First-principles data

the gas-phase oxidative addition NbHCp2 + SiH2Cl2 → NbH(SiH2Cl)Cp2Cl was studied in collision-limit rate theory on PW6B95-D3(BJ)//ωB97X-D3(BJ) (remark: the same calculation in ωB97M-V missed its lab check on rates; no saddle was found, and the real rate may be far lower; needs a change of spin, so may be far slower; may be far slower at low pressure; an atom bridges the metal and another atom in the product), where its log10 of an upper bound on the rate constant in cm³ molecule⁻¹ s⁻¹ (100 °C, singlet path, high-pressure limit) equals -9.6, its log10 of an upper bound on the rate constant in cm³ molecule⁻¹ s⁻¹ (200 °C, singlet path, high-pressure limit) equals -9.5, its log10 of an upper bound on the rate constant in cm³ molecule⁻¹ s⁻¹ (300 °C, singlet path, high-pressure limit) equals -9.5 and its log10 of an upper bound on the rate constant in cm³ molecule⁻¹ s⁻¹ (400 °C, singlet path, high-pressure limit) equals -9.4.
Within TASK on r2SCAN geometries, InGaZnO4 (R3m) with Re on 11.1% of the Ga sites (1.4×10²¹ cm⁻³) (crystal with Ga and Zn in separate layers, periodic array of neutral dopants, at the undoped r2SCAN lattice, site symmetry m, no spin-orbit coupling) (remark: not checked against measurements; another form is close in energy, and other methods may prefer it) is found to have a dopant scattering potential for electrons (rms matrix element times cell volume, between states 0.73 Å⁻¹ apart and 1.51 eV from the band edge) of 45 eV Å³.
Within RPBE ΔSCF on r2SCAN+rVV10 geometries, an N atom (bonded to 3 H, and to Pt of the surface) of intact adsorbed NH3 on adsorbate-free Pt(111) (coverage 0.94 per nm²) is found to have a core-level N 1s binding energy (from the Fermi level, calibrated to one measured line) of 400.10 eV.
The etch reaction PdCl2(s) + 2 PEt3(g) → PdCl2(PEt3)2(g) of crystalline PdCl$_{2}$ (Pnnm) was studied in RPBE//r2SCAN+rVV10 (remark: only r2SCAN+rVV10 has a lab check's verdict), where its overall reaction energy per atom removed equals -2.32 eV.
Within HSE06, a substitutional S impurity at the O site (SO) in ordered Hf$_{0.5}$Zr$_{0.5}$O$_{2}$ (Pc, #7) (polar orthorhombic phase, Hf and Zr in alternate (001) planes, charge -1, spin 1/2, on the O site with 1 Hf and 2 Zr at a mean 2.11 Å, about C1 symmetry, nucleus: Zr with 7 O at 2.01 to 2.34 Å, 3.83 Å from the atom with the most spin) (remark: not checked against measurements) is found to have a quadrupole coupling eQVzz/h of ⁹¹Zr of 31.6 MHz and a field-gradient asymmetry η of 0.59.
Within rev-vdW-DF2, subsurface oxygen occupying an interstitial position in Si-terminated ZrSi$_{2}$(021) (axes c < a < b, the most weakly bound atom of an adsorbed layer of 9.8 O atoms/nm² (6 per cell), with the others left on the surface, most stable site up to 2.58 Å deep) (remark: metastable, as a structure with a displaced host atom lies lower) is found to have a height of O above the clean surface's top atoms of -0.74 Å, a distance from O to the nearest Si of 1.77 Å, a distance from O to the nearest Zr of 2.15 Å, a distance from O to the nearest other O of the layer of 2.60 Å and a Bader charge of O of -1.55 e.
An In atom (bonded to 5 O; 3.86 Å from the defect) at an O vacancy (charge 0; the missing O was bonded to 4 In; nearest metals In at 1.5 Å, In at 2.2 Å, In at 2.2 Å, In at 2.5 Å and In at 3.7 Å) in amorphous In-Ga mixed oxide with a molar In-to-Ga ratio of 3:1 was studied in LAK on r2SCAN geometries (remark: such values missed their lab check, which had only other elements; a learned potential made the glass), where its quadrupole coupling C_Q of ¹¹⁵In equals 201 MHz.
the gas-phase dissociative electron attachment e⁻ + Hf(CF3)(NMe2)3 → Hf(NMe2)3⁻ + CF3 was studied in B2GP-PLYP-D3(BJ)//ωB97X-D3(BJ) (remark: not checked against measurements), where its thermochemical threshold energy at 0 K equals 3.57 eV.
Within PBEsol on HSE06 geometries, a Ga–Ga defect pair (GaIn–GaIn) in bixbyite In$_{2}$O$_{3}$ (Ia-3, #206) (charge +1, spin 1/2, on the In site with 6 O at a mean 2.18 Å and the In site with 6 O at a mean 2.19 Å, about C1 symmetry, nucleus: Ga with 5 O at 1.90 to 2.06 Å, part of the defect, 2.75 Å from the atom with the most spin) (remark: the isotropic part lacks core polarization) is found to have an isotropic ⁶⁹Ga hyperfine coupling a of -20.0 MHz and an axial ⁶⁹Ga hyperfine coupling b (A∥ = a + 2b) of -0.29 MHz.
Within harmonic transition-state theory on RPBE//rev-vdW-DF2, the reaction RuCl2(CO)3* → RuCl2(CO)2* + CO* on Al-terminated RuAl(100) precovered with 3.7 C2H5 per nm² (lateral cell area: 1.07 nm²) (remark: may be too fast, as any rise to the separated fragments isn't counted) is found to have a log10 of the reaction probability per collision from the gas (300 °C, if the layer doesn't block it) of -7.6.
Within r²SCAN, a Zn atom (bonded to 5 O; 3.86 Å from the defect) at an O vacancy holding one H (charge +1; as H on metal; the missing O was bonded to 3 In and 1 Ga; nearest metals Ga at 1.9 Å, In at 2.3 Å, In at 2.5 Å, In at 2.8 Å and In at 3.5 Å) in non-crystalline In–Ga–Zn oxide with [In]:[Ga]:[Zn] = 10:1:1 (remark: not checked against measurements; a learned potential made the glass; without the cell's charged background, about 0.2 eV higher per unit of positive charge; with the core hole its sign may differ) is found to have an initial-state Zn 1s binding-energy shift (relative to its element's mean in the defect-free film) of 0.21 eV and an initial-state Zn 1s binding-energy shift (relative to the same atom without the defect) of 0.09 eV.
Al substituting for Mo at the (112)[1-10] symmetric tilt grain boundary in C11b MoSi2 (1.22 solute atoms per nm²) was studied in PBEsol (remark: not checked against measurements), where its segregation energy from the same sort of site in bulk MoSi2 (negative if bound) (most stable site) equals -1.16 eV.